Calculated properties

According to LDA, Ba2LuSbO6 (Fm-3m) has a formation energy of -3.0 eV per atom.

At the GW (G0W0@HSE06) level, La2ZnNiO6 (R-3) (in the unit cell of La2ZnPtO6) shows a calculated band gap of 2.8 eV.

At the r2SCAN level, BaPt2As (I-42d) shows a lattice constant a of 5.229 Å, a lattice constant c of 16.17 Å, a density of 9.049 g/cm³, a mean distance to the nearest neighbour of 2.679 Å, a shortest distance from As to its first shell of neighbours of 2.409 Å and a longest distance from As to its first shell of neighbours of 2.409 Å.

At the LDA level, H3F2 (P1) (at 6 GPa) shows a lowest optical phonon at the zone centre (negative if imaginary) of 78.90 cm⁻¹.

At the HSE06 level, Ta2Ga (P63/mmc) shows a calculated band gap of 0.0 eV.

According to PBEsol, CsAgAu2Se2 (C2/m) has a hole mass (harmonic mean over directions) of 0.414 m_e, a shear modulus (Hill average) of 6.85 GPa, a Young's modulus (Hill average) of 17.36 GPa, a Poisson's ratio (Hill average) of 0.267 and a longitudinal speed of sound in a polycrystal of 1.733 km/s.

According to r2SCAN, GeSiC2 (P-4m2) (at 2.5 GPa) has a change in volume of -1.160 %.

At the r2SCAN level, IrPdGe4 (P4/mmm) (on the lattice of IrNiGe4) (remark: without LO-TO splitting) shows a highest zone-center phonon of 250 cm⁻¹.

At the PET-OMat-S (machine-learned potential) level, YTi2InC (P4/mmm) shows an elastic constant C44 of 59.35 GPa, a Poisson's ratio (Hill average) of 0.216, a longitudinal speed of sound in a polycrystal of 6.158 km/s, a transverse speed of sound in a polycrystal of 3.708 km/s and an elastic Debye temperature of 465.5 K.

At the HSE12s+SOC level, PdZn3N (Pm-3m) shows a calculated band gap of 0.0 eV.

At the HSE06 level, HfZr3Ge2N2 (P3m1) shows a density of states within about 0.2 eV of the Fermi level of 0.328 states/eV per atom.

At the GW (G0W0@r²SCAN) level, chalcopyrite zinc silicon nitride (at 2.5 GPa) shows a calculated band gap of 4.8 eV.

At the r²SCAN+D3(BJ) level, Li3RhO4 (Cmmm) shows a volume of 9 Å³ per atom.

At the PBEsol level, ScNbO4 (C2/c) shows a mean electronic relative permittivity of 5.691 and a long-wavelength refractive index (mean over directions) of 2.386.

According to PBEsol, Cu2Sb-type MnGeAl has a density of states within about 0.2 eV of the Fermi level of 0.566 states/eV per atom.

At the SG4 level, BaAuIn5 (P4/mmm) shows a volume of 26 Å³ per atom.